Computed values

formula, symmetry, method, result
KMoF3, I4/mcm, r2SCAN, volume 18 Å³ per atom
orthorhombic RbNaFeO3, "Cmcm, orthorhombic", HSE06, band gap by HSE06 1.69 eV